2H-WTe2 (space group P63/mmc) (-1.5% uniaxial strain along [11-20]) was studied in vdW-DF-C09, where its strain energy equals 2.422 meV atom⁻¹ and its σ_uniaxial (tensile > 0) equals -2.176 GPa.
BaMnAs (space group P4/nmm) (at 4.5 GPa) was studied in PBEsol+DMFT, where its calculated bandgap energy equals 0.00 eV.
Within hybrid DFT (HSE06), tungsten(VI) oxytetrabromide (WOBr4) (space group I4, #79) (-0.75% biaxial strain in the (001) plane) is found to have a calculated E_g (direct) of 1.771 eV.
Within DFT (r2SCAN), In3Al4AsSb6 (space group R3m) is found to have a lattice constant a of 4.439 Å, a c of 76.20 Å, a density of 4.818 g cm⁻³ and a nearest-neighbor distance averaged over all atoms of 2.689 Å.
Within PET-OMat-S (machine-learned potential), LiTbNiSn (space group F-43m, #216) is found to have a V/N of 17.7 Å^3/atom.
C4H15B11Br6Pb (space group P-1, #2) was studied in rVV10, where its electron band mass equals 1.02 m_e.
CuZnGaO3 (space group P3m1, #156) was studied in optB88-vdW, where its calculated bandgap energy equals 0.00 eV.
Within hybrid DFT (HSE06), PtCuGaAl (space group F-43m) is found to have a density of states within about 0.2 eV of the Fermi energy of 0.186 states/eV per atom, a mean Fermi speed of 13.59 10⁵ m/s, a c11 of 159.6 GPa, a c12 of 159.3 GPa and a c44 of 76.44 GPa.
Within revTPSS, Ga2Al5Sb7 (space group R3m) is found to have a calculated bandgap energy of 0.71 eV.
Within B3PW91, UO2Br (space group Cmcm, #63) (remark: doubtful) is found to have a calculated bandgap energy of 2.56 eV.
AuInSe2 (space group I-42d) was studied in M06-SX, where its V/N equals 27.6 Å^3/atom.
YCrPt6 (space group P4/mmm, #123) was studied in DFT-PBEsol (remark: without LO-TO splitting), where its highest optical phonon frequency at Γ equals 226 cm-1.
Hf6SnBi2 (space group P-62m, #189) (-3% uniaxial strain along [0001]) was studied in HISS, where its density of states within about 0.2 eV of the Fermi energy equals 0.309 states/eV per atom.
Within PET-OMat-S (machine-learned potential), TaNb4Ru5 (space group P2/m, #10) (+0.8% uniaxial strain along [001]) is found to have a V/N of 16.1 Å^3/atom.
Ta2MoTe6 (space group P-6m2, #187) was studied in r2SCAN+rVV10, where its formation energy per atom equals -0.34 eV/atom.
Within SOGGA, MgTa5O12 (space group C2, #5) (remark: doubtful: it includes the strain energy of another functional's geometry) is found to have a formation energy per atom of -2.58 eV/atom.
PbS3 (space group P21/m, #11) was studied in r2SCANh, where its calculated E_g (direct) equals 0.818 eV.
Within DFT-PBEsol, Cu6MgGe (space group P4/mmm, #123) is found to have a c33 of 147.8 GPa, a c44 of 76.21 GPa, a Poisson's ratio (Hill) of 0.354, a v_L (polycrystal) of 4.846 km s⁻¹, a transverse sound velocity v_t of the polycrystalline aggregate of 2.303 km s⁻¹ and a Debye temperature Θ_D from the average sound velocity of 332.5 K.
C6H8As2 (space group P21/c) was studied in r2SCAN+D4 (remark: doubtful: it includes the strain energy of another functional's geometry), where its formation energy per atom equals 0.06 eV/atom.
Within PBEsol+DMFT, MnFeIr2Co2In2 (space group I222, #23) is found to have a largest long-lived d-shell local moment in the paramagnetic state of 3.724 μ_B and a largest instantaneous d-shell moment m_inst of 3.864 μ_B.
Within DFT-PBEsol, Ba5In (space group P4/mmm, #123) (+2% uniaxial strain along [100]) is found to have a density of states within about 0.2 eV of the Fermi energy of 1.530 states/eV per atom, a strain energy of 1.321 meV atom⁻¹ and a σ_uniaxial (tensile > 0) of 0.408 GPa.
D88 Mn5Ge3 (+2.4% biaxial strain in the (0001) plane) was studied in DFT-PBEsol, where its relative change in the (0001) interplanar spacing equals -0.700 %.
Within hybrid DFT (HSE06), CaAl2Te4 (space group I422, #97) is found to have a lattice constant a of 8.147 Å, a c of 6.677 Å, a density of 4.530 g cm⁻³, a nearest-neighbor distance averaged over all atoms of 2.742 Å, a distance from tellurium to the closest atom in its first coordination shell of 2.626 Å and a maximum first-shell Te–neighbour separation r_max of 2.626 Å.
germanium (Ge) (space group Pm-3n, #223) was studied in hybrid DFT (HSE06), where its calculated bandgap energy equals 0.00 eV.